Simulation summary

* Al3 Ni2 (P-3m1), vacancy-mediated migration of K, Ni-site species + V_Ni pair, chemical-potential range cut off by elemental precipitation or spontaneous vacancies, stability against other compounds not imposed: optB86b-vdW on r2SCAN geometries (remark: the same calculation in r2SCAN missed its lab check; an upper bound; diffusion in real samples may be far faster) activation energy of diffusion with equilibrium vacancies, Ni-rich 2.49 eV, activation energy of diffusion with equilibrium vacancies, Al-rich 0.95 eV